Computed values

Compound  Space group  System  Method  Result
LaGa3  C2/m  Sn on the Ga site (site 3 of 3), 1 in 24  DFT (r2SCAN)  a-axis length 11.57 Å; unit-cell edge length b 4.306 Å; lattice parameter c 7.327 Å; average of the 5 shortest interatomic distances from the doping site 2.782 Å; ΔV/V (per-atom volumes) 1.589 %
Hf5FeSb2  C2/c  Zn on the Fe site, 1 in 4  DFT (r2SCAN)  a-axis length 12.19 Å; unit-cell edge length b 10.85 Å; lattice parameter c 5.538 Å; average of the 10 shortest interatomic distances from the doping site 2.769 Å; ΔV/V (per-atom volumes) -0.019 %
Sc2Ni2BiSb  R3m  Pt on the Ni site (next to 1 Bi, 3 Sb and 4 Sc), 1 in 8  DFT (r2SCAN)  a-axis length 4.373 Å; lattice parameter c 21.47 Å; average of the 8 shortest interatomic distances from the doping site 2.731 Å; ΔV/V (per-atom volumes) 1.901 %
WPt6Cu  P4/mmm  Ni on the Cu site, 1 in 4  DFT (r2SCAN)  a-axis length 3.929 Å; lattice parameter c 7.693 Å; average of the 12 shortest interatomic distances from the doping site 2.761 Å; ΔV/V (per-atom volumes) 0.034 %
WMoSSe3  P-6m2  Bi on the Mo site, 1 in 6  r²SCAN+rVV10  a-axis length 3.320 Å; lattice parameter c 25.95 Å; average of the 6 shortest interatomic distances from the doping site 2.802 Å; ΔV/V (per-atom volumes) 3.275 %
epsilon-indium monoselenide  P-6m2  Bi on the Se site (site 1 of 2), 1 in 16  r²SCAN+D3(BJ)  a-axis length 4.051 Å; lattice parameter c 16.86 Å; average of the 3 shortest interatomic distances from the doping site 2.862 Å; ΔV/V (per-atom volumes) 1.227 %
Co3Pd2CuSe8  R3m  Pt on the Pd site (4-fold site), 1 in 4  DFT (r2SCAN)  a-axis length 7.083 Å; lattice parameter c 17.93 Å; average of the 4 shortest interatomic distances from the doping site 2.421 Å; ΔV/V (per-atom volumes) -0.137 %
Pd3Au7  C2/m  Pt substituting for Au (site 3 of 4), 14.3% Pt  DFT (r2SCAN)  a-axis length 14.50 Å; unit-cell edge length b 4.024 Å; lattice parameter c 5.748 Å; average of the 12 shortest interatomic distances from the doping site 2.841 Å; ΔV/V (per-atom volumes) -1.363 %
Ti3WNi2  P4/mmm  -  DFT (r2SCAN)  a-axis length 3.106 Å; lattice parameter c 8.872 Å; density ρ 8.629 g/cc; average nearest-neighbor distance 2.630 Å; minimum nearest-neighbour distance 2.582 Å
Pt2AuCu5  I4/mmm  Zn on the Cu site (next to 8 Cu and 4 Pt), 1 in 20  DFT (r2SCAN)  a-axis length 5.452 Å; lattice parameter c 7.187 Å; average of the 12 shortest interatomic distances from the doping site 2.680 Å; ΔV/V (per-atom volumes) 0.397 %
Cs2ThH2S4  P-1  P on the S site (next to 2 Th), 1 in 16  DFT (r2SCAN)  a-axis length 4.186 Å; unit-cell edge length b 7.567 Å; lattice parameter c 9.259 Å; average of the 2 shortest interatomic distances from the doping site 2.845 Å; ΔV/V (per-atom volumes) 0.306 %
Ti4ZnInN2  P-6m2  C on the N site, 1 in 8  DFT (r2SCAN)  a-axis length 3.053 Å; lattice parameter c 13.62 Å; average of the 6 shortest interatomic distances from the doping site 2.096 Å; ΔV/V (per-atom volumes) 0.640 %